Calculated properties

compound & space group & case & functional & result \\
\hline
orthorhombic Y$_{3}$Co$_{2}$ & Pnnm, No. 58 & (100) slab, outermost layer Y, subsurface Co & DFT-r2SCAN & surface energy σ 0.97 J m⁻² \\
tetragonal CsRb$_{2}$CdH$_{5}$ & I4/mcm, No. 140 & antisite Cd on the Rb sublattice, Δμ from equilibrium with the host's decomposition products & r2SCAN with HSE06 band edges & defect formation energy at the valence band maximum (q = +1) -0.59 eV; defect formation energy at the valence band maximum (q = 0) 2.14 eV; defect formation energy at the valence band maximum (q = -1) 4.08 eV \\
Zn0.636Cd0.364S & F-43m & random alloy & DFT-HSE06 & computed VBM–CBM gap 2.76 eV \\
monoclinic Sb$_{4}$As$_{2}$Se$_{3}$ & C2/m, No. 12 & (101) slab, outermost layer Sb$_{4}$As$_{2}$Se$_{3}$, subsurface Sb$_{4}$As$_{2}$Se$_{3}$ & r2SCAN+rVV10 & average surface stress (f$_{xx}$ + f$_{yy}$)/2 (positive in tension) -0.3 N/m \\
frohbergite (FeTe$_{2}$) & - & (101) slab, outermost layer Te, subsurface Fe, from the bulk band edges & DFT-HSE06 & conduction band minimum below the vacuum level 3.66 eV \\
ilmenite-type CuVO$_{3}$ & R-3, No. 148 & (20-25) slab, outermost layer 2 O, subsurface Cu & DFT-r2SCAN & surface energy σ 0.63 J m⁻² \\
tetragonal NbAs & I4$_{1}$md, No. 109 & (001) slab, outermost layer As, subsurface Nb and, on the other side, outermost layer Nb, subsurface As & DFT-r2SCAN & mean surface energy γ 2.12 J m⁻²; average isotropic surface stress (positive = tensile) 1.2 N/m \\
orthorhombic BaHgSe$_{2}$ & Pmc2$_{1}$, No. 26 & antisite Hg on the Se sublattice, 2a site (0, 0.23, 0.62), most favorable growth conditions for the defect & r2SCAN+rVV10 with HSE06 band edges & defect formation energy at the valence band maximum (q = +2) -0.86 eV; defect formation energy at the valence band maximum (q = +1) 0.35 eV; defect formation energy at the valence band maximum (q = 0) 1.33 eV; defect formation energy at the valence band maximum (q = -1) 2.87 eV; defect formation energy at the valence band maximum (q = -2) 4.20 eV \\